ωB97M-V/C-PCM//B3LYP-D4 gives the aqueous cleavage of the Si-O bond of Si(OCH3)2(CH2OC(O)(CH2CH2CH3))-OCH3 by acid hydrolysis with H3O⁺ (3 further explicit waters, etchant at 1 mol/L, associative path) (remark: this method missed its lab check; the change with temperature is unreliable; probably too high, as the hydronium must stay beside the bond) a common logarithm of the transition-state theory (TST) rate per bond per second in 1 molar etchant at 80 °C of 0.9 and a common logarithm of the transition-state theory (TST) rate per bond per second in 1 molar etchant at 160 °C of 1.1.
transition-state theory on optB88-vdW//r²SCAN+rVV10 predicts that MoO2Cl2 adsorbed on a full inhibitor layer of acetic acid (bound by AcOH + NH2* → C2H3O2* + NH3; 4.3 per nm²) on amorphous Si3N4 with 4.3 NH2 and 4.3 NH per nm² (1.16 nm² cell, gas at 10 Pa) (remark: not checked against measurements; one patch of a glass that a learned potential made; the slab has a lower form; with estimated vibrations) has a common logarithm of the fraction of sites occupied by the intact molecule at equilibrium at 400 °C, disregarding reactions of -5.3.
DFT-PBEsol gives hexagonal Al<sub>0.75</sub>Sc<sub>0.25</sub>N (layered, basal planes fixed flat) with 18.8% Zn cation-site occupancy and a compensating N-site vacancy fraction of 6.25% (stress-free, one quasi-random Al27Sc12Zn9N45 cell) (remark: not checked against measurements) an energy relative to the wurtzite-type (B4) structure of 24.3 meV per formula unit.
DFT (LDA) gives zinc blende AlN with Ca on 12.5% of the cation sites and Zr on 12.5% of the cation sites (stress-free, one quasi-random Al36Ca6Zr6N48 cell) (remark: not checked against measurements) an a of 4.514 angstrom.
r²SCAN-D4//ωB97X-D3(BJ) gives the gas-phase dissociative electron attachment e⁻ + Mo(PhEt)2 → Mo(PhEt)⁻ + PhEt (PhEt: ethylbenzene) (remark: not checked against measurements) a reaction threshold energy from thermochemistry at 0 K of 3.05 eV.
HSE06-D3(BJ)//r²SCAN+rVV10 predicts that the etch reaction ZnF2(s) + 2 HI(g) → ZnI2(g) + 2 HF(g) of ZnF<sub>2</sub>(s) (P42/mnm) (remark: only r2SCAN+rVV10 has a lab check's verdict) has an energy change of the overall reaction per etched atom of 0.53 eV.
harmonic transition-state theory on rev-vdW-DF2 predicts that the reaction AlCpCl2* → AlCl2* + (Cp)* on Al/Ni-terminated NiAl(110) (remark: this method missed its lab check on barriers) has a log10 of the forward rate constant in s⁻¹ at 200 °C of 9.6, a log10 of the forward rate constant in s⁻¹ at 300 °C of 10.0, a log10 of the forward rate constant in s⁻¹ at 400 °C of 10.2, a log10 k<sub>b</sub> (s⁻¹ per site, unit coverages) at 300 °C of 10.0 and a log10 of the fraction of gas-phase collisions with the surface that lead to reaction at 300 °C of 0.0.
DFT-r2SCAN predicts that an O atom (bonded to 2 In and 2 Ga; 3.87 Å from the defect) at an O vacancy (charge +2; the missing O was bonded to 1 In and 2 Ga; nearest metals In at 1.8 Å, Ga at 1.9 Å, Ga at 2.2 Å, Ga at 3.5 Å and Zn at 3.7 Å) in amorphous In-Ga-Zn oxide (In:Ga:Zn = 1:2:1) (remark: such values missed their lab check; a learned potential made the glass; includes a lasting rearrangement of the glass; the sign means little, as η is near 1) has a ¹⁷O QCC (C_Q) of -1.63 MHz and an asymmetry parameter η of the electric field gradient tensor of 0.99.
DFT-r2SCAN gives tellurium-doped P6₃mc GaN with 2.08% substitution on the nitrogen sublattice (9.2×10²⁰ dopant atoms/cm³) (periodic array of neutral dopants, at the undoped r2SCAN lattice, no spin-orbit coupling) (remark: not checked against measurements) a v<sub>doped</sub>/v<sub>undoped</sub> (band velocity at the Fermi surface, supercell folding corrected) of 0.97, an unfolded spectral weight at the Fermi wave vector k<sub>F</sub> of 88 %, a Te character of the band at the Fermi surface of 0.6 % and a fraction of the band on the replaced host atom prior to doping, at the Fermi surface of 1.4 %.
PBEsol on HSE06 geometries gives a substitutional Ni impurity in diamond cubic silicon (Fd-3m) (charge -2, spin 1, about C3v symmetry, nucleus: Si with 4 Si at 2.36 Å, 5.9 Å from the atom with the most spin, mean of 6 alike) an integrated spin magnetization in the atom's Voronoi volume of 0.028 electrons.
optB88-vdW//rev-vdW-DF2 gives O2 adsorbed on Ru/Si-terminated CsCl-type RuSi(110) precovered with 13.4 O per nm² (0.97 nm² cell) (remark: the same calculation in rev-vdW-DF2 missed its lab check on clean surfaces; the surface itself rearranges; the layer rearranges into a higher form than its reference, and a lower one may exist; an adsorbed state may be short-lived; it may split as it lands; the layer has a lower arrangement that the search missed; may include a further rebuilding of the surface) a surface binding energy of the adsorbate, E<sub>b</sub> (negative if bound) of -2.59 eV.
PBEsol on rescaled r²SCAN geometries predicts that a free-standing 0.84 nm thick (10-10) film of MoP (P-6m2) (6 atomic layers, unlike faces with the top one P-terminated, with 9.7 Cl atoms/nm² adsorbed in an ordered layer on the top face, 300 K, current along [1-210]) (remark: not checked against measurements; the adsorbed atoms are so close that they probably repel and overlap) has a ballistic conductance per unit width of 7.53 G₀/nm, a ballistic electrical conductance divided by cross-section area of 0.699 ×10¹⁵ S/m², a ballistic conductance per unit area normalised by its bulk value of 1.11, a conductivity relative to bulk at the same constant relaxation time of 0.686 and a ballistic conductance relative to the clean film along the same crystal direction of 0.948.
LAK on r²SCAN geometries predicts that a Zn atom (bonded to 4 O; 2.80 Å from the defect) at an O vacancy holding two H (charge 0; as two H on metals; the missing O was bonded to 4 In; nearest metals In at 2.1 Å, In at 2.3 Å, In at 2.3 Å, In at 2.5 Å and Zn at 3.5 Å) in amorphous InGaZnO4 of low density (5.53 g/cm³) (remark: such values missed their lab check; a learned potential made the glass; the structure isn't a minimum in HSE06) has a nuclear quadrupole coupling constant C_Q of ⁶⁷Zn of 11.9 MHz.
HSE06 on r²SCAN+rVV10 geometries gives a free-standing (001) slab of monoclinic (P21/c) ZrO<sub>2</sub> with 4 cation layers (with 2 H2O taken up on each face per 27 Å² cell) (remark: not checked against measurements; sensitive to the arrangement of H; the k-mesh can miss a band edge) an electron affinity from the bulk CBM, averaged over both surfaces of 1.88 eV.
DFT-r2SCAN predicts that an O vacancy with added N near the interface of amorphous Al2O3 on amorphous InGaZnO4 (2.4 Å into the amorphous InGaZnO4 from interface 1) (remark: one site in one model; the glass itself may hold the carrier; a nearby site is lower; a lower state of another sort isn't counted; includes a wider rearrangement of the stack; the same calculation in HSE06 missed its lab check) has a +2/+1 trap level above the valence band edge of amorphous InGaZnO<sub>4</sub> of 0.83 eV.
r²SCAN on HSE06 geometries predicts that a P self-interstitial in zinc blende indium phosphide (F-43m) (charge +2, spin 1/2, about C3v symmetry, nucleus: P with 4 In at 2.50 to 2.57 Å, 4.93 Å from the atom with the most spin, mean of 3 alike) (remark: this charge is never the stable one) has an integrated spin magnetization in the atom's Voronoi volume of 0.011 electrons.